DFT results

## the gas-phase ion-pair formation e⁻ + Rh(Me-amd)(cod) → Rh(Me-amd)⁻ + cod⁺ + e⁻, Me-amd: N,N'-dimethylacetamidinato, cod: 1,5-cyclooctadiene
PBE0-D3(BJ)//ωB97X-D3(BJ) results
remark: not checked against measurements; a ground state's spin is unsure
reaction threshold energy from thermochemistry at 0 K: 11.72 eV

## alpha-aluminum(III) oxide, C<sub>i</sub> defect, overall spin moment 0 μB when the defect charge is +2, 1 μB when it is +1, metastable arrangement when it is +2
HSE06 results
remark: the same atoms are lower as another defect; one charge is never the lowest (negative U)
double donor level (2+/+) above E<sub>v</sub>: 4.12 eV
double donor level (2+/+) below E<sub>c</sub>: 4.00 eV

## amorphous InGaZnO4 of low density (5.24 g/cm³), O atom (neighbours Ga at 1.79 Å (which has 4 O), Ga at 1.79 Å (4 O); 2.98 Å from the defect) at an O vacancy (charge +2; the missing O was bonded to 2 In and 2 Zn; nearest metals Zn at 2.3 Å, Zn at 3.1 Å, In at 3.1 Å and In at 3.2 Å)
r²SCAN with a full core hole results
remark: such values missed their lab check; a learned potential made the glass
defect-induced shift of the same atom's O K-edge onset: -0.98 eV
O K-edge XAS centroid shift vs. the same atom in the defect-free structure: -0.49 eV

## dimerized (100) surface of Si<sub>0.5</sub>Ge<sub>0.5</sub> with (2×1) periodicity and one hydrogen atom adsorbed on each dimer atom, N atom (in N2, which has no bond to the surface; bonded to N; one of 2 alike) of reacted N2O (split into N2 (with no bond to the surface) and O (on Si)), adsorbed at an areal density of 0.82/nm²
r²SCAN ΔSCF on r²SCAN+rVV10 geometries results
remark: not checked against measurements; one random arrangement of the alloy; other products may be lower
N 1s XPS shift, initial-state part (ref. N bonded to N in N<sub>2</sub>O gas): 0.10 eV

## SOCl<sub>2</sub> adsorbed on single-layer MoS<sub>2</sub> without a substrate, non-dissociative adsorption, θ = 0.72 nm⁻²
ωB97M-V//r²SCAN+rVV10 results
remark: not checked against measurements
adsorption energy, defined as E(adsorbate/surface) − E(surface) − E(free adsorbate): -0.41 eV

## SiOCH, modeled as methylated amorphous SiO<sub>2</sub> with 2.8 Si-CH<sub>3</sub> and 1.4 OH per nm², (2,4-dimethylpentadienyl)(ethylcyclopentadienyl)ruthenium adsorbed, 1.45 nm² surface unit cell
optB88-vdW//r²SCAN+rVV10 results
remark: not checked against measurements; one patch of a glass that a learned potential made; the slab may have a lower form
energy of molecular adsorption, with negative values meaning bound: -1.19 eV

## wurtzite aluminium nitride, N<sub>i</sub> defect, charge -2, spin 1/2, about Cs symmetry, nucleus: N with 4 Al at 1.82 to 1.97 Å, 2.46 Å from the atom with the most spin
DD-PBE0 on HSE06 geometries results
remark: this charge is never the stable one
¹⁴N isotropic hyperfine coupling constant: 16.7 MHz
¹⁴N anisotropic hyperfine constant b (A∥ = a + 2b): 2.96 MHz
e²Qq/h (¹⁴N): -0.74 MHz
spin-up minus spin-down electron count in the atom's Voronoi cell: 0.057 electrons

## otherwise clean Si(001)-(2×1) surface, reaction PH* → P* + H* (decomposition of an adsorbed fragment; the group's H moves to a surface Si atom that is bonded to its site) bridging neighbouring atoms of two dimers in one row (Si and Si), surface cell area 2.36 nm²
HSE06-D3(BJ)//r²SCAN+rVV10 results
remark: not checked against measurements; a state with two lone dangling bonds may have a lower, spin-polarized form; other bonds change too; the path was followed in a higher electronic state; the surface rearranged as it relaxed
energy of the products relative to the reactants: -0.92 eV

## Rh (elemental rhodium) (Fm-3m, No. 225), [011]-oriented step edge on the (100) face, unreconstructed, monatomic step, from vicinal (3 -1 1), terrace width 4.0 Å
GGA-PBEsol results
remark: the same calculation in r2SCAN+rVV10 missed its lab check
energy to form one repeat length of step edge: 251 meV
step energy per unit length: 93.9 meV/Å

## gaseous SeH(OEt)⁻, doublet, anion of: ethoxohydridoselenium
ωB97X-D3(BJ) results
net Hirshfeld charge on the Se atom: -0.42 e
Hirshfeld atomic charge of the terminal H on the Se centre: -0.01 e
partial charge of the coordinated ethoxy group in the Hirshfeld scheme: -0.57 e
Hirshfeld spin population on the Se atom: 0.56
spin population (Hirshfeld) of the terminal hydrogen attached to the central selenium: 0.01
integrated Hirshfeld spin density on the ethoxo ligand: 0.42

## ZrO<sub>2</sub>:Ge (polar orthorhombic, Pca2_1) with Ge on 6.25% of cation sites and 3.12% of O sites vacant, the vacancies uncompensated, σ = 0, Zr<sub>30</sub>Ge<sub>2</sub>O<sub>62</sub> SQS (one configuration), monodomain, direction 1 = longest axis, direction 3 = +P defined from the fluorite structure
GGA-PBEsol results
remark: not checked against measurements; functionals disagree widely
piezoelectric tensor component e<sub>33</sub>: -1.77 C m⁻²

## hexagonal gallium mononitride, As<sub>N</sub> defect, charge state +1, 1 unpaired electron, free-carrier scattering neglected, defect concentration 1 × 10²⁰ cm⁻³
HSE06 (partly with r²SCAN force constants) + T-matrix and Boltzmann transport results
remark: the same calculation in r2SCAN missed its lab check on dopants that give free carriers; the defect's scattering is probably a little low; leaves out scattering by the defect's spin or reorientation; rough, as its electronic state depends on the k-points
defect contribution to the mean phonon scattering rate at 1 THz: 0.67 ns⁻¹
defect contribution to the mean phonon scattering rate at 1.5 THz: 4.3 ns⁻¹
defect contribution to the mean phonon scattering rate at 2 THz: 20 ns⁻¹
defect contribution to the mean phonon scattering rate at 3 THz: 190 ns⁻¹
defect contribution to the mean phonon scattering rate at 4 THz: 130 ns⁻¹
defect contribution to the mean phonon scattering rate at 6 THz: 86 ns⁻¹

## non-crystalline Ta<sub>2</sub>O<sub>5</sub> with 4.7 surface OH groups per square nanometer, reaction O-H* + MoO2Cl2 → O-MoOCl2(OH)* at a full inhibitor layer of ethanol (bound by EtOH + OH* → C2H5O* + H2O; 4.7 per nm²), less one molecule per cell,, 1.27 nm² surface unit cell
r²SCAN+rVV10 results
remark: not checked against measurements; one patch of a glass that a learned potential made; the slab has a lower form
TS energy relative to separated reactants: -0.53 eV
activation energy E<sub>a</sub> referenced to the adsorbed state: 0.69 eV
E<sub>TS</sub>(inhibited) − E<sub>TS</sub>(uninhibited), each at its best site: 1.12 eV
reaction energy to the adsorbed products, relative to the separated reactants: -0.73 eV

## monoclinic zirconium(IV) oxide, Ti<sub>Zr</sub>-V<sub>Zr</sub>, most favourable atomic arrangement for each defect charge
HSE06 results
remark: not checked against measurements
defect relaxation volume in charge state -4 at E<sub>F</sub> = E<sub>VBM</sub>: 5.4 Å3
relaxation volume of the defect with charge -4, electron chemical potential at the CBM: 7.7 Å3
biaxial strain coefficient of the formation energy ((001) plane, tensile strain positive) in charge state -4, Fermi energy at the valence-band maximum: -214 meV/%
formation energy change per unit tensile strain under [100] uniaxial stress, q = -4, E<sub>F</sub> at the valence band maximum: -178 meV/%

## monoclinic hafnium(IV) oxide (P2<sub>1</sub>/c, No. 14), Al<sub>Hf</sub>-H<sub>i</sub>, charge +1, spin 1/2, about C1 symmetry, nucleus: Hf with 7 O at 2.03 to 2.20 Å, 2.2 Å from the atom with the most spin
PBEsol on HSE06 geometries results
remark: a lower, rearranged state exists; the isotropic part lacks core polarization
¹⁷⁷Hf Fermi contact hyperfine interaction: -12.6 MHz
axial part (A∥ − A<sub>iso</sub>)/2 of the ¹⁷⁷Hf hyperfine tensor: -0.56 MHz

## non-crystalline In-Zn oxide of metal composition In:Zn = 1:1, O atom (bonded to 1 In and 3 Zn at 1.92 to 2.35 Å), melt-quench model no. 2, without defects
LAK on r²SCAN geometries results
remark: such values missed their lab check; a learned potential made the glass
¹⁷O quadrupole coupling C_Q (eQV_zz/h): 3.66 MHz

## HBr attack on an InCl<sub>2</sub>(H<sub>2</sub>O)-PH<sub>2</sub> cluster representing InP with In–P bond rupture in aqueous medium, pathway with the new ligand coordinating to the metal first, 3 additional explicit waters, preformed etchant complex at 1 mol/L
r²SCAN-D4/SMD//B3LYP-D4 results
remark: this method missed its lab check; the metal has fewer neighbors than in many solids, so may react far more easily than its film; the metal may hold too few waters; ωB97M-V's barriers on metals are below measured ones
overall free-energy barrier ΔG‡ (25 °C, largest climb from the reactants or any earlier minimum): 36.9 kJ mol⁻¹
log10 of the per-bond transition state theory rate in s⁻¹ at 25 °C with 1 M preformed etchant complex: 6.3

## TaC(001)/Rh(111) (rock-salt/fcc) heterostructure, lower crystal first, 3:5 ratio of surface cells, max. strain 2.2%, 14° between close-packed directions of adjacent crystals
PBEsol + spin-orbit coupling + Landauer transport results
remark: the same calculation in r2SCAN missed its lab check on sharp joins of pure metals; an idealized interface
resistance–area product (RA): 1.31 fΩ m²
mode-averaged reflection probability of electrons injected from the bottom TaC electrode: 48.4 %
mean electron reflectivity seen from the upper Rh: 78.0 %
G/A (Landauer): 0.4805 ×10¹⁵ S/m²

## non-crystalline Ga-Zn oxide of metal composition Ga:Zn = 1:1, Zn atom (neighbours O at 1.87, 1.92 and 1.97 Å; nearest metal Ga at 2.90 Å; 2.08 Å from the defect) at an O vacancy (charge +1; the missing O was bonded to 1 Ga and 2 Zn; nearest metals Ga at 1.8 Å, Zn at 2.1 Å, Zn at 2.2 Å, Ga at 2.9 Å and Ga at 3.3 Å)
HSE06 on r²SCAN geometries results
remark: a learned potential made the glass; this form is never the stable one in HSE06
spin-up minus spin-down s-electron count in the atomic PAW sphere: 0.040 electrons
p-orbital spin population in the atom's PAW sphere: 0.044 electrons
d-projected spin population within the atomic PAW sphere: 0.006 electrons

## (10-10) 180° domain wall in R3c LiNbO<sub>3</sub>, X wall with the lattice strained -3% along both directions normal to the polar axis
r²SCAN results
2ξ (tanh wall profile): 1.9 Å

## adlayer of iPr-amd on Cu(111), 1.41 nm² cell, iPr-amd: N,N'-diisopropylacetamidinate
rev-vdW-DF2 results
remark: not checked against measurements
adsorbate formation energy, averaged over all adsorbates at 0.7/nm², with respect to CH<sub>4</sub>(g), NH<sub>3</sub>(g) and H<sub>2</sub>(g): 6.01 eV
adsorbate formation energy, averaged over all adsorbates at 1.4/nm², with respect to CH<sub>4</sub>(g), NH<sub>3</sub>(g) and H<sub>2</sub>(g): 5.97 eV
adsorbate formation energy, averaged over all adsorbates at 2.1/nm², with respect to CH<sub>4</sub>(g), NH<sub>3</sub>(g) and H<sub>2</sub>(g): 6.54 eV

## gas-phase reaction WO2Cl2 → WO2Cl + Cl
ωB97M(2)//PBE0-D3(BJ) results
heat of reaction, ΔH, at 298 K: 447.8 kJ mol⁻¹

## CsCl-type NiAl(110) / Si-terminated fluorite CoSi2(111) junction, listed from the bottom up, strained by up to 2.8%, each crystal's close-packed rows turned from the last one's by 9°
LAK + Landauer transport results
remark: the same calculation in r2SCAN missed its lab check on sharp joins of pure metals; an idealized interface
resistance–area product (RA): 2.76 fΩ m²
mode-averaged reflection probability of electrons injected from the bottom NiAl electrode: 74.5 %
R̄ for electrons incident from the upper CoSi<sub>2</sub>: 68.8 %
G/A (Landauer): 0.2602 ×10¹⁵ S/m²

## a free-standing (-111) film of 3 cation layers cut from monoclinic (P21/c) Hf0.5Zr0.5O2, Hf and Zr in alternate planes, with 4 × (O replaced by 2 F) on each face per 44 Å² cell
HSE06 on r²SCAN+rVV10 geometries results
remark: not checked against measurements; the k-mesh can miss a band edge
ionization energy averaged over both surfaces: 10.88 eV
EA (average of both surfaces): 4.84 eV
calculated energy band gap (counting any surface states): 6.05 eV

## amorphous In-Ga-Zn oxide (In:Ga:Zn = 4:1:1), In atom (bonded to 6 O; 3.17 Å from the defect) at interstitial H (charge -1; as a hydroxyl; nearest metals Ga at 2.4 Å, In at 2.6 Å, In at 2.7 Å, In at 2.8 Å and In at 3.2 Å)
HSE06 on r²SCAN geometries results
remark: such values missed their lab check, which had only other elements; a learned potential made the glass; metals trap two of the electrons, and in HSE06 such forms are almost never as stable as charge +1; includes a lasting rearrangement of the glass
quadrupole coupling constant C_Q of ¹¹⁵In: -297 MHz

## LaI<sub>2</sub> (lanthanum diiodide) (I4/mmm, No. 139), relaxed using the r2SCAN functional
LAK results
remark: without dispersion, so weakly bound layers or chains may lie too far apart
ballistic conductance per unit area across the (001) plane: 0.0340 ×10¹⁵ S/m²
ballistic conductance per unit area across the (100) plane: 0.213 ×10¹⁵ S/m²
ballistic conductance per unit area across the (110) plane: 0.240 ×10¹⁵ S/m²
ballistic conductance per unit area across the (101) plane: 0.206 ×10¹⁵ S/m²
ballistic conductance per unit area across the (111) plane: 0.236 ×10¹⁵ S/m²

## gaseous RhCp(CO)(PMe3), name: carbonyl(cyclopentadienyl)(trimethylphosphine)rhodium
r²SCAN-D4//ωB97X-D3(BJ) results
remark: not checked against measurements; the ion is at best metastable
first VDE of the corresponding monoanion: 0.76 eV

## O-site vacancy in 5:1 In:Zn amorphous oxide (cation atomic ratio), structure 2, 174 atoms per cell
HISS + transition-state theory with r²SCAN prefactors results
remark: a learned potential made the glass; not checked against measurements
effective activation energy of defect diffusion, charge state +2, 100 to 400 °C: 0.89 eV
log10 of the diffusion prefactor in cm²/s (charge +2, 100 to 400 °C): -2.2

## zinc-blende boron monophosphide (F-43m, No. 216), Si<sub>i</sub> defect, charge state +2, free-carrier scattering neglected
HSE06 (partly with r²SCAN force constants) + T-matrix and Boltzmann transport results
remark: the same calculation in r2SCAN missed its lab check on dopants that give free carriers; from a small supercell, whose images affect the defect strongly; the force constants are rough
n<sub>defect</sub> for a 10% reduction in κ<sub>L</sub> at 300 K: 2.6e+18 cm⁻³
n<sub>defect</sub> for a 50% reduction in κ<sub>L</sub> at 300 K: 4.8e+19 cm⁻³

## gaseous LaMe2(OH), name: hydroxodimethyllanthanum
ωB97X-D3(BJ) results
La–C interatomic distance (central atom to ligand): 2.511 Å
distance between the lanthanum and oxygen atoms: 2.165 Å
angle subtended at La by two C atoms: 108 °
bond angle ∠(C–La–O): 111 °

## WCl5 adsorbed on bare CoSi2(111), ending in a Si-Co-Si trilayer, coverage 0.91 per nm², intact
r²SCAN+rVV10 results
remark: at best metastable, as a reacted form is lower in r2SCAN+rVV10
d<sub>min</sub>(W_ads-Si_surf): 2.87 Å
d<sub>min</sub>(W_ads-Co_surf): 2.44 Å
d<sub>min</sub>(Cl_ads-Si_surf): 2.16 Å
largest change in W-Cl bond length on adsorption: 0.266 Å

## S divacancy (both sites in one atomic plane) in a puckered GeS monolayer in vacuum
dielectric-dependent range-separated hybrid r²SCAN results
remark: the same atoms are lower as another defect; such values missed their lab check
donor level (+/0) above E<sub>v</sub>: 1.31 eV
donor level (+/0) below E<sub>c</sub>: 2.15 eV
ε(+1/0) vs. vacuum: -4.83 eV
acceptor level (0/-) above E<sub>v</sub>: 2.28 eV
acceptor level (0/-) below E<sub>c</sub>: 1.18 eV
ε(0/-1) vs. vacuum: -3.86 eV